With HSE06-D3(BJ)//r2SCAN+rVV10, we obtain for the ligand transfer F* + SiCl4 → Cl* + SiFCl3, which hands Cl to a top Hf atom (originally bonded to 5 F and 3 O; already with 2 Cl in place of as many F; already 2.8 Å from its original site) on fluorine-terminated m-HfO$_{2}$(-111) with a F surface density of 18.3 nm⁻² (surface area of 1.31 nm² per cell) (remark: not checked against measurements; the starting surface has a lower form; the surface is metastable, as it has a lower form) an E$_{ads}$ before reaction (negative = bound) of -0.65 eV, a ΔE$_{rxn}$ (separated reactants → adsorbed products, before desorption) of -1.02 eV and an energy change of reaction at infinite separation of reactants and products, using the lowest-energy form of the surface found of -0.39 eV. Calculations on S at the coincidence-site interface formed by Cu(111) and 3C-SiC(-1-1-1) with C termination (one impurity atom per 0.72 nm², near-coincidence match of 13:9 surface cells, in-plane rotation 13.9°, misfit accommodated by straining SiC -1.4% and -1.4%) with r2SCAN (remark: not checked against measurements; an idealized interface, with no sites tried inside the SiC) yield an impurity segregation energy from substitutional solution in bulk copper, energetically most favourable site (negative if bound) of -1.04 eV. Calculations on *CH$_{2}$CHCHCH$_{2}$ + *O → *CH$_{2}$CHCHCH + *OH on Ru(10-15) with optB88-vdW//rev-vdW-DF2 (remark: the same calculation in rev-vdW-DF2 missed its lab check) yield an activation barrier with respect to the separately adsorbed reactants of 1.96 eV. Calculations on the reaction Si-O + H2 → Si-H + H-O of one molecule with one Si-O bond in glassy Si$_{2}$N$_{2}$O (cleavage of one 1.68 Å bond chosen for a low-lying product, between an attacked Si bonded to 3 O and 1 N and a leaving O bridging 2 Si at an angle of 89°) with r2SCAN on r2SCAN+rVV10 geometries (remark: barely checked against measurements; a learned potential made the glass; probably about 0.2 eV too low, to judge by coupled cluster on molecules) yield a relative TS energy ΔE$_{TS}$ (w.r.t. the gas-phase reactant and guest-free glass) of 2.44 eV and a ΔE‡ relative to the molecule's lowest minimum beside the bond of 2.00 eV.